First-principles data

NbSi5C6 in P3m1 by PET-OMat-S (machine-learned potential) → bulk modulus 200 GPa
MoCo2 in Immm, (001) biaxial strain, ε = +3% by AM05+SOC → net moment 0.48 μB per atom
WIrNiSi3 in Pmm2 by SG4 → volume 15.0 Å³ per atom
Ga2Al2B2Sb3P3 in C2 by LAK (remark: doubtful: it includes the strain energy of another functional's geometry) → energy of mixing from GaAlBP3 and GaAlBSb3 in the Imm2 structure 70.36 meV/atom
LiHSe in Cc, +0.8% [001] uniaxial strain by DFT (r2SCAN) → volume 18.3 Å³ per atom
ordered Sn0.5Ge0.4Si0.1 in Imm2 by DFT (PBEsol) → energy of formation 0.07 eV per atom
Au3Cu in P6_3/mmc by PBEsol+SOC → computed band gap 0.00 eV [observed: Au3Cu (ordered L1_2, Pm-3m): band gap = 0 eV (metallic, no gap)]
ordered Zr0.5Ti0.5Fe2 in F-43m by PBEsol+DMFT → computed band gap 0.00 eV
HfTaNbIr in F-43m by hybrid DFT (HSE06) → energy of formation -0.51 eV per atom
ordered GaSe1.75S0.25 in P1 by hybrid DFT (HSE06) (remark: doubtful) → energy of mixing from GaSe2 and GaS2 in the P1 structure -4.027 meV/atom
SrTe in P6_3/mmc, external pressure of 1.5 GPa by DFT (PBEsol) → lowest optical phonon at the zone centre (negative if imaginary) 85.25 cm⁻¹
KSnO3 in P4mm by SevenNet-0 (machine-learned potential) → elastic constant C11 84.11 GPa, elastic constant C12 44.71 GPa, elastic constant C13 35.00 GPa, elastic constant C33 52.91 GPa, elastic constant C44 13.97 GPa
ordered Cs0.5K0.5LaO2 in P-6m2 by DFT (PBEsol) → hole mass (harmonic mean over directions) 1.673 m_e, shear modulus (Hill average) 31.80 GPa, Young's modulus (Hill average) 83.05 GPa, elastic constant C11 157.7 GPa, elastic constant C12 59.71 GPa
HfZr3Au2 in P4mm by hybrid DFT (HSE06) → energy of formation -0.45 eV per atom
Na2YSbTe4 in P2/m by DFT (PBEsol) → bulk modulus 31 GPa
Ti3Pt2Al in P4/mmm by PET-OMat-S (machine-learned potential) (remark: without LO-TO splitting) → top optical phonon 309 cm⁻¹
D019 Mn3Sn by DFT (PBEsol) → energy of formation 0.11 eV per atom
HfAg5 in P4/mmm by HSEsol → density of states within about 0.2 eV of the Fermi level 0.433 states/eV per atom
ZrRu4Ga3 in P4/mmm by hybrid DFT (HSE06) → bulk modulus 221 GPa
CuAu-ordered GaAlN2 in P-4m2, at 12 GPa by DFT (r2SCAN) → volume 10.3 Å³ per atom
TiRu2Sn in Fm-3m, on the lattice of ZrRu2Sn by optPBE-vdW (remark: without LO-TO splitting) → top optical phonon 182 cm⁻¹
RbMg4P2As in P4/mmm, +3.6% [100] uniaxial strain, lateral dimensions fixed by DFT (LDA) → lowest optical phonon at the zone centre (negative if imaginary) 23.62 cm⁻¹
InFeB2O6 in R-3, -2% [11-20] uniaxial strain by DFT (r2SCAN) (remark: not the ground state; without LO-TO splitting) → top optical phonon 1248 cm⁻¹
CsKTl2Pb2 in P4mm by hybrid DFT (HSE06) → elastic constant C44 4.88 GPa, Poisson's ratio (Hill average) 0.262, longitudinal speed of sound in a polycrystal 1.805 km/s, transverse speed of sound in a polycrystal 1.025 km/s, elastic Debye temperature 98.90 K
HgZn2Se3 in C2 by DFT (PBEsol) → mean electron mass 0.16 electron masses
HfTi3Ir4 in Imm2 by DFT (PBEsol) → energy of formation -0.84 eV per atom
InZr2Ti in P4/mmm by DFT (r2SCAN) → energy of formation -0.20 eV per atom
Ca3MgPSbI2 in Pm, constrained to the Ca3MgPAsI2 lattice by hybrid DFT (HSE06) → computed band gap 1.14 eV
AgGaGeSe4 in I-4, +2.4% [100] uniaxial strain, lateral dimensions fixed by DFT (r2SCAN) → lowest optical phonon at the zone centre (negative if imaginary) 46.55 cm⁻¹, mean electronic relative permittivity 7.424, long-wavelength refractive index (mean over directions) 2.725
ZrAg5 in P4/mmm by rev-vdW-DF2 (remark: doubtful: it includes the strain energy of another functional's geometry) → energy of formation -0.02 eV per atom
NaCaAt3 in P6_3/mmc by DFT (r2SCAN) → hole mass (harmonic mean over directions) 0.876 m_e
PtNi3O6 in R3, (0001) biaxial strain, ε = +1% by MVS → largest spin moment on one atom 1.605 μB